First-principles data

GGA-PBEsol gives a thin film exposing the (11$\bar{2}$0) face of ordered W$_{0.5}$Mo$_{0.5}$Ge (roughly 10 angstroms thick) a work function of 4.4 eV. GGA-PBEsol predicts that a $\mathrm{Te_{S}}$ center in Y$_{5}$Se$_{5}$S$_{2}$ (space group No. 12) (substituted fraction x = 1/6) has a substitution energy of 1.6 eV. GGA-PBEsol gives a $\mathrm{C_{i}}^{0}$ center in Ti$_{3}$AuH$_{3}$ (space group No. 223) (supercell of 28 atoms) a density of states within about 0.4 eV of the Fermi level of 0.536 states/eV per atom. rVV10 gives a sheet of AuInTe2 (space group Pccm) (2 layers) a cleavage energy of 0.4 J/m2. MS0 gives Cu substituting for Cr in C15 NbCr2 (space group Fd-3m) (1 in 16) (remark: doubtful: the average over energy may be far from the value at the Fermi level itself, and can even change the other way) a density of states within about 0.4 eV of the Fermi level of 0.937 states/eV per atom. GGA-PBEsol predicts that the (001) surface of CaPb4S5 (space group Immm) (10.4 Å film) has an ionization energy of 4.4 eV. MGGAC predicts that Au (space group No. 225) has a density of states within about 0.4 eV of the Fermi level of 0.272 states/eV per atom. PET-MAD-S 1.6 (machine-learned potential) gives a $\mathrm{Ba_{Sr}}$ center in SrSc$_{2}$Te$_{4}$ (space group No. 11) (substituted fraction x = 1/4) a substitution energy of -0.3 eV. r²SCAN predicts that a $\mathrm{Sb_{Ru}}$ center in Ruddlesden–Popper Sr$_{3}$Ru$_{2}$O$_{7}$ (space group No. 68) (substituted fraction x = 1/8) has a lattice constant a of 5.548 Å, a lattice constant b of 20.65 Å, a lattice constant c of 5.547 Å, a mean distance from the doped site to its 6 nearest neighbours of 1.971 Å and a change in volume per atom of 0.978 %. TM gives a $\mathrm{Pt_{Ni}}$ center in TiNiAl$_{5}$ (space group No. 123) (substituted fraction x = 1/4) (remark: doubtful: it includes the strain energy of another functional's geometry) a substitution energy of -0.6 eV. GGA-PBEsol gives a $\mathrm{O_{i}}^{0}$ center in CaZrTi$_{2}$O$_{7}$ (space group No. 5) (33-atom simulation cell, with respect to the elemental phases) a formation energy of 0.5 eV. r²SCAN gives Zr$_{2}$AlSi$_{2}$ (space group No. 15) a lattice constant a of 9.285 Å, a lattice constant b of 5.233 Å, a lattice constant c of 7.250 Å, a density of 5.189 g/cm³, a mean distance to the nearest neighbour of 2.584 Å and a β of the conventional cell of 105.2 °. r²SCAN+rVV10 predicts that InGaSe$_{3}$ (space group No. 36) has a volume of 26 Å³/atom. HISS predicts that a (001) slab of TlCO2H (roughly 9 angstroms thick) has an ionization energy of 7.4 eV. HSE06 gives a $\mathrm{As_{Cu}}^{0}$ center in BaCuAsS$_{4}$ (space group No. 82) (28-atom simulation cell, with respect to the elemental phases) (remark: doubtful: it includes the strain energy of another functional's geometry) a formation energy of 2.4 eV. LDA predicts that Ca2WO3F4 (space group Cc) (remark: doubtful: it includes the strain energy of another functional's geometry) has a formation energy of -3.6 eV/atom. r²SCAN predicts that CaRuSn (100) (space group No. 129) (thickness t = 9.0 Å) has a surface energy of 1.2 J/m2. LDA gives a $\mathrm{Al_{Ta}}$ center in TaS$_{2}$ (space group No. 166) (substituted fraction x = 1/8) (remark: doubtful: it includes the strain energy of another functional's geometry) a substitution energy of 0.9 eV. PBEsol+DMFT gives L12 MnNi3 (space group Pm-3m) a largest lasting moment of a d shell in the paramagnet of 3.447 μB and a largest instantaneous moment of a d shell of 3.624 μB. r²SCAN predicts that Sr$_{2}$Ni$_{4}$AlGe$_{3}$ (space group No. 115) has a density of states within about 0.4 eV of the Fermi level of 0.663 states/eV per atom. r²SCAN+SOC predicts that TaIrSi (space group No. 11) has a density of states within about 0.4 eV of the Fermi level of 0.352 states/eV per atom. MACE-MPA-0+D3(BJ) (machine-learned potential) gives a $\mathrm{Zn_{Li}}$ center in LiVN$_{2}$ (space group No. 122) (substituted fraction x = 1/8) a substitution energy of 0.7 eV. r²SCAN+rVV10 gives a $\mathrm{Pd_{Ca}}$ center in brownmillerite-type Ca$_{2}$Al$_{2}$O$_{5}$ (substituted fraction x = 1/8) a net spin moment of the cell of 2 μB and a largest spin moment on one atom of 1.304 μB. PBEsol+D3(BJ) gives SrMgSn (space group No. 62) (remark: doubtful: it includes the strain energy of another functional's geometry) a formation energy of -0.7 eV/atom.